First-principles data

formula & symmetry & system & theory & remark & substitutional energy [eV] \\
\hline
tetragonal InTe & I4/mcm & Br substituting for Te, on 1 of 16 sublattice sites & GGA-PBEsol & doubtful & -0.15 \\
beta-Zr2N2S & - & Cl substituting for S, on 1 of 6 sublattice sites & DFT-LDA & doubtful: it includes the strain energy of another functional's geometry & 0.25 \\
cubic NaTh3 & Pm-3m & K substituting for Na, on 1 of 8 sublattice sites & r2SCAN+SOC & doubtful: it includes the strain energy of another functional's geometry & 1.26 \\
trigonal ZrSnSe3Te & P3m1 & Sb substituting for Sn, on 1 of 4 sublattice sites & rev-vdW-DF2 & doubtful: it includes the strain energy of another functional's geometry & 0.57 \\
rhombohedral Li2TaNbO6 & R3 & Hg substituting for Li (site 1 of 2), on 1 of 8 sublattice sites & GGA-PBE & - & 5.97 \\
orthorhombic Ag6AlSn & Pmm2 & Cd substituting for Ag (site 4 of 4), on 1 of 24 sublattice sites & GGA-PBE & - & 0.09 \\
titanite-type MnSi2O5 & - & Ga substituting for Si (4-fold site), on 1 of 8 sublattice sites & GGA-PBEsol & - & 3.12 \\
InGa2Al5N8 & P-42m & Hg substituting for Al (site 2 of 2), 1 in 10 & r²SCAN & doubtful: it includes the strain energy of another functional's geometry & 7.60 \\
H2ZnSiO4 & Pm & Sb substituting for Si, 1 in 4 & GGA-PBEsol & - & 4.94 \\
monoclinic Zn3Al5 & P2/m & Mg substituting for Zn (next to 8 Al and 4 Zn), on 1 of 12 sublattice sites & PET-OMat-S (machine-learned potential) & - & -0.07 \\
orthorhombic In3Sn & Cmmm & Cd substituting for In (next to 10 In and 2 Sn), on 1 of 24 sublattice sites & GGA-PBE & doubtful & 0.00 \\
rhombohedral MgZnGe2O6 & R3 & F substituting for O (3-fold site), on 1 of 24 sublattice sites & r²SCAN & - & 1.61 \\
Al6Te2SSe3 & - & Sb substituting for Se (site 2 of 2) in a sheet, on 1 of 9 sublattice sites & SevenNet-l3i5 (machine-learned potential) & - & 1.71 \\
trigonal ordered Ga0.5Al0.5N & P3m1 & C substituting for N (site 6 of 6), on 1 of 24 sublattice sites & r2SCAN+rVV10 & - & 4.08 \\
trigonal InAlPSb & P3m1 & Pb substituting for In, on 1 of 9 sublattice sites & r²SCAN & - & 1.37 \\
tetragonal ordered LiCl0.5Br0.5 & P4/mmm & Ca substituting for Li (next to 2 Br and 4 Cl), on 1 of 16 sublattice sites & GGA-PBE & - & 1.70 \\